- TaNb2Al9 in C2/m: TASK calculated band gap 0.0 eV
- AlCu₆Zn₅ in #65, (010) slab, slab thickness = 12.6 Å: DFT-r2SCAN calculated band gap 0.0 eV